DFT results

alpha-alumina, complex of a magnesium-for-aluminum substitution and a germanium-for-aluminum substitution (Mg_Al–Ge_Al), defect charge +1, electron spin 1/2, point symmetry ~C1 by PBEsol on HSE06 geometries (remark: HSE06, which gave the structure, may spread the hole too far) -> spin population summed over all Al atoms 0.00 electrons, spin population summed over all Ge atoms 0.00 electrons, spin population summed over all Mg atoms 0.00 electrons, spin population summed over all O atoms 1.00 electrons
HCOOH* → CHOH* + O* on Ir(111) precovered with 1.9 hfac nm⁻², 1.61 nm² cell, hfac: hexafluoroacetylacetonate by rev-vdW-DF2 (remark: this method missed its lab check on clean surfaces' barriers; the clean surface's cell may differ in width) -> change in transition-state energy from the clean surface, with both energies relative to the gas 0.02 eV